RbAgHfTeSeS in P21/m was studied in r²SCAN+rVV10, where its Bader volume averaged over Rb sites equals 26.8 Å^3, its Bader volume averaged over Ag sites equals 20.1 Å^3, its Bader volume averaged over Hf sites equals 13.3 Å^3, its Bader volume averaged over Te sites equals 39.2 Å^3, its Bader volume averaged over Se sites equals 33.8 Å^3 and its Bader volume averaged over S sites equals 27.3 Å^3. C12H16N2O5 in P-1, #2 was studied in r²SCAN+rVV10, where its Bader volume averaged over C sites equals 8.1 Å^3, its Bader volume averaged over H sites equals 5.2 Å^3, its Bader volume averaged over O sites equals 16.9 Å^3 and its Bader volume averaged over N sites equals 15.2 Å^3. Within r2SCAN, InTi4 in Immm, #71 is found to have a Bader volume averaged over Ti sites of 16.2 Å^3 and a Bader volume averaged over In sites of 26.4 Å^3. Mo5Nb5Si6 in Cm, #8 was studied in r2SCAN, where its Bader volume averaged over Nb sites equals 14.0 Å^3, its Bader volume averaged over Mo sites equals 15.6 Å^3 and its Bader volume averaged over Si sites equals 15.5 Å^3. Mg15In4Al in P4/mmm was studied in r2SCAN, where its Bader volume averaged over Mg sites equals 10.6 Å^3, its Bader volume averaged over In sites equals 55.5 Å^3 and its Bader volume averaged over Al sites equals 56.9 Å^3. Within r²SCAN+rVV10, Ni2CuTe3 in P21/m, #11 is found to have a Bader volume averaged over Cu sites of 13.1 Å^3, a Bader volume averaged over Ni sites of 12.1 Å^3 and a Bader volume averaged over Te sites of 29.9 Å^3. C11H18Cl2N4OZn in P-1, #2 was studied in r²SCAN+rVV10, where its Bader volume averaged over N sites equals 12.4 Å^3, its Bader volume averaged over H sites equals 5.6 Å^3, its Bader volume averaged over Zn sites equals 11.7 Å^3, its Bader volume averaged over C sites equals 9.4 Å^3, its Bader volume averaged over O sites equals 18.8 Å^3 and its Bader volume averaged over Cl sites equals 32.4 Å^3. ScCoPtIn in F-43m was studied in r2SCAN, where its Bader volume averaged over Sc sites equals 10.1 Å^3, its Bader volume averaged over Co sites equals 15.3 Å^3, its Bader volume averaged over Pt sites equals 24.0 Å^3 and its Bader volume averaged over In sites equals 16.9 Å^3.